Calculated properties

Within r²SCAN, Ni8Si2Sb [C2/m] is found to have a width of hyperbolic range of 0.00 eV and a mean interband ε2 from 800 to 2500 nm of 36.

Within r²SCAN, Mo3NPt [Pm-3m] is found to have a plasma frequency of 5.66 eV, a rms Fermi velocity of 4.85 ×10⁵ m/s and a resistivity times mean free path of 7.73 ×10⁻¹⁶ Ω m².

Within r²SCAN+U+rVV10, Rb2SrMnI6 [R-3] is found to have a calculated band gap of 3.75 eV.

F4Sn [I4_1/a] was studied in r²SCAN, where its gap slope with pressure equals 65.4 meV/GPa, its calculated gap slope with log volume equals -4.21 eV, its calculated least direct gap slope with log volume equals -4.96 eV and its hydrostatic bulk modulus equals 64.4 GPa.

Within r²SCAN, BaPtZn [P-6m2] (remark: metallic, and in good metals electrons carry most of the heat) is found to have an electronic thermal conductivity by Wiedemann Franz at 300 K of 40 W/(m K), a bulk over shear modulus of 2.62, a longitudinal sound speed of 3.23 km/s, a transverse sound speed of 1.63 km/s, a mean sound speed of 1.82 km/s, a Debye temperature of 183 K and a minimum lattice thermal conductivity of 0.41 W/(m K).

Within HSE06, C16H12N2NiO8S4 [P-1] is found to have a calculated least direct gap of 2.65 eV and a calculated band gap with spin-orbit coupling of 2.62 eV.

Within r²SCAN, In4Pd15Y [P4/mmm] is found to have an interband ε2 (3 eV) of 12 and an interband ε2 (5 eV) of 6.3.

GaIr2MgSr2 [Ibam] was studied in r²SCAN, where its states at the Fermi level per eV per atom of its element (Sr 4d) equals 0.23, its states at the Fermi level per eV per atom of its element (Ir 5d) equals 0.20, its states at the Fermi level per eV per atom of its element (Ga 4s) equals 0.064 and its states at the Fermi level per eV per atom of its element (Ga 4p) equals 0.12.

AlGeLa2 [P2_1/m] was studied in r²SCAN, where its formation energy equals -0.75 eV/atom.

La8FePd2 [C2/m] was studied in r²SCAN, where its electrons per atom (filled shells, La 5d) equals 2.2, its band centre from the Fermi level (filled shells, La 5d) equals -1.25 eV, its electrons per atom (filled shells, La 4f) equals 0.1, its band centre from the Fermi level (filled shells, La 4f) equals -1.28 eV, its electrons per atom (filled shells, Fe 3d) equals 7.0 and its band centre from the Fermi level (filled shells, Fe 3d) equals -1.54 eV.

ScTe3Y [P2_1/m] was studied in r²SCAN+rVV10, where its formation energy equals -1.52 eV/atom.

K4Mg3H10 [I4/mmm] was studied in r²SCAN shifted to the HSE06 gap, where its onset of direct absorption at 1 per μm equals 5.02 eV, its calculated onset above band gap equals 0.90 eV, its onset of direct absorption at 10 per μm equals 5.53 eV, its direct absorption at 589 nm equals 0.00 per μm and its efficiency of an ideal solar cell 0.5 μm thick by direct absorption equals 0.0 %.

AuPtY2 [Pmc2_1] was studied in r²SCAN, where its resistivity times mean free path along worst axis equals 24.7 ×10⁻¹⁶ Ω m².

KCu2F8 [I422] was studied in r²SCAN, where its quadrupole coupling size (Cu) equals 85.8 MHz, its highest NQR line (Cu) equals 43.8 MHz, its field gradient Vzz (F) equals 20.0 ×10²¹ V/m² and its field gradient's asymmetry (F) equals 0.40.

Within r²SCAN, AsPRh4 [R-3m] is found to have a states at the Fermi level of 0.32 per eV per atom.

Al4Co2Ni [R-3m] was studied in r²SCAN, where its nearest neighbours (Co–Al) equals 2.37 Å and its nearest neighbours (Ni–Al) equals 2.50 Å.

BaSr3Ni [I4mm] was studied in r²SCAN+rVV10 (remark: metallic, and in good metals electrons carry most of the heat), where its bulk over shear modulus equals 1.47, its longitudinal sound speed equals 2.89 km/s, its transverse sound speed equals 1.73 km/s, its mean sound speed equals 1.91 km/s, its Debye temperature equals 160 K and its minimum lattice thermal conductivity equals 0.28 W/(m K).

Ta3W [Pm-3n] was studied in r²SCAN, where its plasma frequency equals 3.53 eV, its rms Fermi velocity equals 2.60 ×10⁵ m/s and its resistivity times mean free path equals 11.7 ×10⁻¹⁶ Ω m².

Ge2La7Ru2 [Imm2] was studied in r²SCAN, where its nearest neighbours (La–Ru) equals 2.65 Å and its nearest neighbours (La–Ge) equals 3.07 Å.

Ir2MgPa2 [P4/mbm] was studied in r²SCAN, where its interband ε2 (3 eV) equals 17 and its interband ε2 (5 eV) equals 12.

AgInMn2Te4 [I-42m] was studied in r²SCAN+rVV10 shifted to the HSE06 gap, where its calculated onset above band gap equals 0.04 eV, its onset of direct absorption at 10 per μm equals 2.43 eV, its direct absorption at 589 nm equals 0.00 per μm and its efficiency of an ideal solar cell 0.5 μm thick by direct absorption equals 18.9 %.

Within r²SCAN, CSc2 [Cmcm] is found to have a permittivity at 633 nm (ε1) of 5.3 and a permittivity at 633 nm (ε2) of 14.

F3Fr2Tl [Cmcm] was studied in HSE06, where its calculated band gap equals 3.57 eV.

Within r²SCAN, CuN4Ti6 [Cmcm] is found to have an interband ε2 (0.5 eV) of 83, an interband ε2 (0.75 eV) of 49, an interband ε2 (1 eV) of 35, an interband ε2 (1.25 eV) of 27, an interband ε2 (1.5 eV) of 26 and an interband ε2 (2 eV) of 17.